Computed values

With SevenNet-l3i5 (machine-learned potential), we obtain for ZnHfN2 [R-3m, rhombohedral] an energy of formation of -0.94 eV/atom.